Computed values

When a C atom (bonded to 2 H and 2 C; C-C 1.52 to 1.54 Å) of intact adsorbed (benzene)(1,3-cyclohexadiene)ruthenium on dried amorphous SiO2, with strained, exposed Si and 1.4 free OH per nm² (coverage 0.69 per nm²) is calculated with r²SCAN+rVV10 (remark: one small patch, and a learned potential made the glass; the surface is metastable, as it has a lower form), the bond distance R(C–H) is 1.09 Å and the vertical position with respect to the top non-H surface atom prior to adsorption is 0.8 Å.
We ran r²SCAN+rVV10 on a C atom (in CHO2; bonded to H and 2 O, and to 2 Ti of the surface) of reacted HCOOH (split into CHO2 (on Ti) and H (on Ti)) on bare Ti(0001) (coverage 0.84 per nm²) (remark: other products may be lower) and found that its bond distance R(C–H) is 1.09 Å, its C-O bond length (min) is 1.42 Å, its d_max(C–O) is 1.44 Å, its distance from C to the nearest surface Ti atom is 2.24 Å, its d_max(C–Ti) to the surface is 2.29 Å and its vertical position with respect to the top non-H surface atom prior to adsorption is 1.6 Å.